DFT results

Gd2S3-type Sc2O3 by DFT-PBEsol => energy relative to the Pbca phase 73.62 meV per atom
monoclinic TaLaO4 by B3LYP (remark: doubtful: it includes the strain energy of another functional's geometry) => energy relative to the Pbca phase -18.24 meV per atom